First-principles data

| Compound | Space group | System | Theory | Remark | Result |
|---|---|---|---|---|---|
| PdSi (palladium monosilicide) | Pnma | rearranged defect that replaces one Si with C | PBEsol + defect scattering theory | not checked against measurements; less reliable, as a host atom has left its site | direction-averaged residual resistivity per atomic percent in the dilute limit 45.1 μΩ cm per at.% |
| an As vacancy near the interface of HfO2 on In-terminated InAs(001) | - | 1.9 Å into the InAs from interface 1, the upper cation-terminated (001) face of InAs against HfO2, at a site bonded to 4 In, Fermi level at the VBM of InAs, against grey As | hybrid DFT (HSE06) | one site in one model; includes a wider rearrangement of the stack; not checked against measurements | E$_{form}$(q = -2) 4.60 eV |